DFT results

## a-SiO2 capped with 2.1 trimethylsiloxy and 2.1 OH groups per nm², C atom (in C5H8O2; bonded to 2 C and O) of reacted acetylacetone (enol) (turned into C6H11O2 (with CH3 from the slab, on Si)), surface coverage 0.69 nm⁻²
HSE06 ΔSCF on r²SCAN+rVV10 geometries results
remark: its lab check passed, but had no case like this; one small patch, and a learned potential made the glass; the surface is metastable, as it has a lower form; other products may be lower
core-level C 1s binding energy (from the vacuum level of the adsorbate-free surface, calibrated to one measured line): 291.13 eV

## 4H-carborundum, Ti_Si–S_C center, 4H polytype, charge 0, spin 1, on the quasi-cubic site of C and the quasi-cubic site of Si, about C3v symmetry, nucleus: C with 3 Si at 1.81 to 1.83 Å and 1 Ti at 2.06 Å, 2.06 Å from the atom with the most spin, mean of 3 alike
DD-PBE0 on HSE06 geometries results
isotropic ¹³C hyperfine coupling a: -6.36 MHz
axial ¹³C hyperfine coupling b (A∥ = a + 2b): 1.38 MHz
net spin on the atom (in its Voronoi cell): 0.038 electrons

## amorphous indium-zinc oxide (5:1 In:Zn), In atom (neighbours O at 2.09, 2.15, 2.21, 2.24, 2.26 and 2.45 Å; nearest metal In at 3.15 Å; 2.52 Å from the defect) at an O vacancy (charge +2; the missing O was bonded to 3 In; nearest metals In at 2.3 Å, In at 2.5 Å, In at 3.2 Å, In at 3.6 Å and In at 3.7 Å)
HSE06 ΔSCF on r²SCAN geometries results
remark: not checked against measurements; a learned potential made the glass; includes a lasting rearrangement of the glass; without the cell's charged background, about 0.2 eV higher per unit of positive charge
core-level In 3d binding-energy shift (relative to its element's mean in the defect-free film): 0.32 eV

## amorphous oxide with a metal composition of In:Ga:Zn = 2:3:1, Ga atom (neighbours O at 1.81, 1.84, 1.84 and 1.94 Å; nearest metal Ga at 2.71 Å; 2.72 Å from the defect) at an O vacancy (charge +2; the missing O was bonded to 2 Ga and 1 Zn; nearest metals Zn at 2.2 Å, In at 2.5 Å, Ga at 2.7 Å, Ga at 3.0 Å and Zn at 3.2 Å)
r²SCAN results
remark: such values missed their lab check; a learned potential made the glass
quadrupole coupling C_Q of ⁷¹Ga: 21.2 MHz
field-gradient asymmetry η: 0.03